PBEsol on r2SCAN geometries gives the (111) ISF in fcc Cu0.5Pt0.5 solid solution with random site occupancy (unsegregated) (remark: the same calculation in r2SCAN missed its lab check) an areal fault energy of 141 mJ/m².
r²SCAN gives the intrinsic-type stacking fault on the (111) plane of indium(III) arsenide (F-43m, cubic) a planar fault energy of 29.8 mJ/m² and an unrelaxed fault energy of 30.3 mJ/m².
r²SCAN gives the growth-type intrinsic stacking fault (I1) on (0001) in zirconium (P63/mmc, hexagonal) (2% in-plane biaxial compression) (remark: not checked against measurements) a planar fault energy of 175 mJ/m².
r²SCAN gives the intrinsic stacking fault on (111) in ZnTe (F-43m) (under 2% tensile biaxial strain in the plane) (remark: not checked against measurements) a planar fault energy of 29.7 mJ/m².
PBEsol on r2SCAN geometries predicts that the CTB on (111) in scandium trialuminide (Pm-3m, cubic) (remark: not checked against measurements) has a planar fault energy of 80.2 mJ/m².
PBEsol on r2SCAN geometries predicts that the (111) complex stacking fault in Cu3Au (Pm-3m, cubic) (R = 1/6[11-2]) (remark: the same calculation in r2SCAN missed its lab check) has a planar fault energy of 151 mJ/m².
LDA on r2SCAN geometries gives the intrinsic I_2 fault on the (0001) plane in hafnium metal (P63/mmc, hexagonal) (2% in-plane biaxial tension (strain)) (remark: not checked against measurements) a planar fault energy of 358 mJ/m².
r²SCAN gives the intrinsic stacking fault on (111) in BAs (F-43m) (with 2×10²⁰ free electrons per cm³) (remark: not checked against measurements) a planar fault energy of 62.8 mJ/m².
HSE06 on r2SCAN geometries gives the CTB on (111) in zinc(II) selenide (F-43m, cubic) (rotational twin, free-hole concentration 10×10²⁰ cm⁻³) (remark: not checked against measurements; the cell has little or no gap) a planar fault energy of 6.4 mJ/m².
PBEsol on r2SCAN geometries gives the intrinsic-type stacking fault on the (111) plane of copper (Fm-3m, cubic) (2% in-plane biaxial compression) (remark: not checked against measurements) a planar fault energy of 39.6 mJ/m².
PBEsol on r2SCAN geometries gives the CTB on (10-11) in cadmium metal (P63/mmc, hexagonal) (after a lateral shift from the ideal structure) (remark: not checked against measurements; the crystal is soft or unstable, so it depends on the cell's height) a planar fault energy of 121 mJ/m².
PBEsol on r2SCAN geometries predicts that the coherent twin boundary on (10-12) in Y (P63/mmc) (remark: not checked against measurements) has a planar fault energy of 129 mJ/m².
PBEsol on r2SCAN geometries predicts that the CTB on (10-12) in osmium (P63/mmc, hexagonal) (remark: not checked against measurements) has a planar fault energy of 1343 mJ/m².
HSE06 on r2SCAN geometries gives the CTB on (111) in cadmium(II) sulfide (F-43m, cubic) (rotation-type twin) (remark: not checked against measurements) a planar fault energy of -5.7 mJ/m².
LDA on r2SCAN geometries gives the intrinsic-type stacking fault on the (111) plane of elemental silicon (Fd-3m, cubic) (p-type, carrier concentration 10×10²⁰ cm⁻³) (remark: not checked against measurements) a planar fault energy of 25.9 mJ/m².
r²SCAN predicts that the antiphase boundary with (001) as its boundary plane in trinickel silicide (Pm-3m, cubic) (R = 1/2[110]) (remark: this method missed its lab check; a lower, probably false magnetic state was set aside) has a planar fault energy of 609 mJ/m².